{"compound": "Sr2NiCu intermetallic", "space_group": "P63/mmc, No. 194", "method": "DFT-PBEsol", "elastic modulus C33 [GPa]": 33.37, "elastic modulus C44 [GPa]": 5.02, "Poisson's ratio (Hill)": 0.317, "aggregate compressional wave velocity VP [km s⁻¹]": 3.098, "vt (polycrystal) [km s⁻¹]": 1.604, "θD^el [K]": 174.3}
{"compound": "KCuS", "space_group": "Cmcm", "method": "PET-MAD-S 1.6 (machine-learned potential)", "remark": "without LO-TO splitting", "highest optical phonon frequency at Γ [cm-1]": 258}
{"compound": "Ce2PdPt5Al4 intermetallic", "space_group": "Cmmm, No. 65", "system": "keeping the Ca2PdPt5Al4 lattice", "method": "rev-vdW-DF2+SOC", "magnetic moment [μ_B/atom]": 0.1}
{"compound": "GaBrI2", "space_group": "P-1", "system": "at 4 GPa", "method": "HSE06+D3", "theoretical minimum direct band gap [eV]": 2.690}